Computed values

Calculations on diamond (Fd-3m) with Ga on 1.56% of the C sites (2.8×10²¹ cm⁻³) (periodic array of neutral dopants, at the undoped r2SCAN lattice) with r2SCAN (remark: not checked against measurements) yield a theoretical ΔE<sub>g</sub> from dopant-induced strain only of -0.070 eV.

With r2SCAN, we obtain for Fd-3m diamond doped to a level of 5.5×10²¹/cm³ by replacing 3.12% of its C with As (periodic dopants in charge state q = 0, undoped lattice parameters from r2SCAN) (remark: not checked against measurements) a theoretical ΔE<sub>g</sub> from dopant-induced strain only of -0.156 eV.

With r2SCAN, we obtain for yttrium-doped GaAs (F-43m) with a dopant concentration of 3.4×10²⁰ atoms/cm³ (1.56% of the gallium replaced) (periodic dopants in charge state q = 0, undoped lattice parameters from r2SCAN) (remark: not checked against measurements) a theoretical ΔE<sub>g</sub> from dopant-induced strain only of -0.060 eV.

With r2SCAN, we obtain for AlP (F-43m) with Si on 1.56% of the P sites (3.8×10²⁰ cm⁻³) (periodic array of neutral dopants, at the undoped r2SCAN lattice, site symmetry -43m) (remark: not checked against measurements; another form is close in energy, and other methods may prefer it) a theoretical ΔE<sub>g</sub> from dopant-induced strain only of 0.004 eV.

Calculations on Fd-3m diamond doped to a level of 2.8×10²¹/cm³ by replacing 1.56% of its C with In (periodic dopants in charge state q = 0, undoped lattice parameters from r2SCAN) with r2SCAN (remark: not checked against measurements) yield a theoretical ΔE<sub>g</sub> from dopant-induced strain only of -0.106 eV.